DFT results

r²SCAN gives the substitutional-interstitial V-O pair (V on the Cu site) in copper [Fm3̄m] (separated by 1.76 Å, 3 host atoms adjacent to both, 3 Cu around O, 108-site supercell) a change in the relaxation volume on pairing of 1.7 Å³, a largest displacement of a host atom of 0.37 Å, a Bader charge of V of 1.22 e, a shortest V-Cu distance of 2.58 Å, a displacement of V off the lattice site of 0.02 Å and a Bader charge of O of -1.07 e.